Calculated properties

polar o-phase (Pca21) HfO2 (001) film with 6 layers of metal ions and vacuum on both sides, polar axis along c, 1×2 supercell (52 Å²) with 2 OH⁻ adsorbed on the positive surface and 2 H⁺ on the negative, 1 Zr substituting for Hf in the positive surface's outermost cation layer
functional: PBEsol on r²SCAN+rVV10 geometries
remark: not checked against measurements; sensitive to the arrangement of H
change on doping in the vacuum-level step (polarization's positive face minus polarization's negative face): 0.02 eV

polar o-phase (Pca21) HfO2 (001) film with 6 layers of metal ions and vacuum on both sides, P ∥ c, 1×2 supercell of area 52 Å², 2 OH⁻/H⁺ adsorbate pairs on the +/− polar faces, 2 Sc on Hf sites plus 1 V_O, dopants in the first cation layer at the + face
functional: LDA on r²SCAN+rVV10 geometries
remark: not checked against measurements; sensitive to the arrangement of H
change on doping in the vacuum-level step (polarization's positive face minus polarization's negative face): -0.12 eV